Computed values

According to WC, the Sn(Al) defect in ScAgZnAl [F-43m] (1 out of 8) has an average DOS within approximately ±0.4 eV of the Fermi level of 0.349 states/eV per atom.
At the r2SCAN+D3(BJ) level, Mg2Ag2BiSb [Imma] shows an average DOS within approximately ±0.4 eV of the Fermi level of 0.148 states/eV per atom.